According to PET-OMat-S+D3(BJ) (machine-learned potential), orthorhombic intermetallic FeRuGa6 (Pmn2_1) has a bulk modulus K of 111 GPa. According to MACE-MPA-0 (machine-learned potential), rhombohedral ordered Ba0.8Ca0.2Te (R-3m) has a bulk modulus K of 31 GPa. According to HSE06, hexagonal B2Nb4SeSn (P-6m2) has a bulk modulus K of 174 GPa. At the PBEsol level, trigonal intermetallic LaAu2AgAl2 (P-3m1) shows a bulk modulus K of 100 GPa. At the PBEsol level, tetragonal intermetallic MoPt2Cu (P4/mmm) shows a bulk modulus K of 255 GPa. At the PBEsol level, tetragonal intermetallic CaNb2Pt2 (I4/mmm) shows a bulk modulus K of 130 GPa. According to PBEsol, ScGaAl (Pmma) has a bulk modulus K of 90 GPa. According to SevenNet-0 (machine-learned potential), TiNiSi4 (P4/mmm) has a bulk modulus K of 136 GPa. According to PET-MAD-S 1.6 (machine-learned potential), monoclinic ordered Mg0.8Zn0.2O (C2/m) has a bulk modulus K of 162 GPa. According to r2SCAN, cubic intermetallic ScZrNi2 (Fm-3m) has a bulk modulus K of 133 GPa. According to vdW-DF-C09, cubic intermetallic CaLaAuGa (F-43m) has a bulk modulus K of 63 GPa. According to PBEsol, tetragonal AsLaNRu (P4/nmm) has a bulk modulus K of 155 GPa.